Calculated properties

| formula | case | theory | remark | result |
|---|---|---|---|---|
| freestanding (011)-oriented monoclinic HfO2 (P21/c) thin film with a thickness of 4 cation layers | bare | r2SCAN+rVV10 | not checked against measurements; the k-mesh can miss a band edge | energy from the valence band maximum to the vacuum level (average of both surfaces) 6.46 eV; mean of the top- and bottom-surface EAs 1.86 eV; calculated Eg (counting any surface states) 4.60 eV |
| a free-standing (110) film of 4 cation layers cut from polar orthorhombic (Pca21) ZrO2 | polar axis c, bare | HSE06 on r2SCAN+rVV10 geometries | not checked against measurements; the k-mesh can miss a band edge | energy from the valence band maximum to the vacuum level (average of both surfaces) 6.69 eV; mean of the top- and bottom-surface EAs 1.52 eV; calculated Eg (counting any surface states) 5.17 eV |
| free-standing (001) slab of polar orthorhombic (Pca21) Hf0.5Zr0.5O2 with 6 cation layers | polar axis c, Hf and Zr in alternate planes, 1×2 cell, with 1 × (OH⁻ added on the positive face and H⁺ added on the negative face) per 53 Å² cell | r2SCAN+rVV10 | not checked against measurements; sensitive to the arrangement of H; the k-mesh can miss a band edge | ionization potential (IP) on the positive-polarization side 7.97 eV; ionization energy of the negative polar surface 6.94 eV; electron affinity of the positive polar surface 3.99 eV; depth of the conduction band minimum below the vacuum level of the negative polar face 2.95 eV; calculated Eg (counting any surface states) 3.98 eV |